- NiAg2Cu3 (No. 12), (1 0 0) surface plane, 15.9 Å film: PET-OMat-S (machine-learned potential) surface energy 1.22 J/m2
- Pb4CdSTe4 (No. 160), (11-20) surface plane, 4.4 Å film: DFT (LDA) (remark: doubtful: it includes the strain energy of another functional's geometry) surface energy 0.28 J/m2
- ZnO (P42/mnm), (100) surface, 8.4 Å film: DFT-PBE surface energy 0.56 J/m2
- Sn3CGe2 (P3m1), (11-20) surface, 6.1 Å film: DFT (r2SCAN) surface energy 0.47 J/m2
- ordered Ti0.5Zr0.5C (No. 123), (1 1 0) surface plane, 20.5 Å film: PW91 (remark: doubtful: it includes the strain energy of another functional's geometry) surface energy 1.52 J/m2
- ordered Hf0.5Ti1.5N (No. 38), (0 1 0) surface plane, 13.9 Å film: DFT-PBE (remark: doubtful: it includes the strain energy of another functional's geometry) surface energy 2.16 J/m2
- NiAs-type CrTe, (10-10) surface plane, 10.5 Å film: MACE-MPA-0 (machine-learned potential) surface energy 0.47 J/m2
- ordered Si0.5Ge0.5O2 (No. 4), (1 0 0) surface plane, 4.3 Å film: rigid-ion Morse (force field) surface energy 1.13 J/m2
- CuSn4 (No. 68), (1 1 0) surface plane, 11.4 Å film: PET-OMat-S (machine-learned potential) surface energy 0.41 J/m2
- CuO (P42/mmc), (101) surface, 5.0 Å film: r2SCAN+D3(BJ) (remark: doubtful: it includes the strain energy of another functional's geometry) surface energy 0.91 J/m2
- PtSn4 (No. 68), (1 1 0) surface plane, 11.2 Å film: PET-OMat-S (machine-learned potential) surface energy 0.52 J/m2
- YNi2P2 (No. 139), (1 0 0) surface plane, 5.7 Å film: DFT-PBEsol surface energy 1.75 J/m2
- PtPdAuIn (No. 25), (1 1 0) surface plane, 9.5 Å film: PET-MAD-S 1.6 (machine-learned potential) surface energy 1.07 J/m2
- PtPdGeSi (No. 11), (0 1 0) surface plane, 7.2 Å film: RPBE (remark: doubtful: it includes the strain energy of another functional's geometry) surface energy 1.15 J/m2
- Ca2InN (No. 63), (0 0 1) surface plane, 10.0 Å film: DFT-PBE surface energy 0.58 J/m2
- ordered Hf0.5Ti0.5Si2 (No. 38), (0 1 0) surface plane, 7.2 Å film: DFT (r2SCAN) (remark: doubtful: it includes the strain energy of another functional's geometry) surface energy 2.05 J/m2
- rocksalt CsCl (No. 225), (0 0 1) surface plane, 6.9 Å film: PET-OMAD-S (machine-learned potential) surface energy 0.08 J/m2
- PdSeS (No. 14), (0 1 0) surface plane, 8.5 Å film: vdW-DF2 (remark: doubtful: it includes the strain energy of another functional's geometry) surface energy 0.61 J/m2
- GaBi (P4/nmm), (100) surface, 9.3 Å film: MS2 (remark: doubtful: it includes the strain energy of another functional's geometry) surface energy 0.53 J/m2
- hexagonal close-packed Rh, (0001) surface plane, 11.0 Å film: revPBE surface energy 1.92 J/m2
- alpha-Bi2Pd (C2/m), (010) surface, 6.5 Å film: DFT-PBE surface energy 0.54 J/m2
- ordered CdS0.6Se0.4 (No. 119), (1 0 0) surface plane, 8.4 Å film: PET-OMAD-S (machine-learned potential) surface energy 0.37 J/m2
- FePt (No. 166), (11-20) surface plane, 5.4 Å film: PET-OMat-S (machine-learned potential) surface energy 2.04 J/m2
- TaNbN2 (P-6m2), (11-20) surface, 8.9 Å film: DFT (LDA) (remark: doubtful: it includes the strain energy of another functional's geometry) surface energy 3.26 J/m2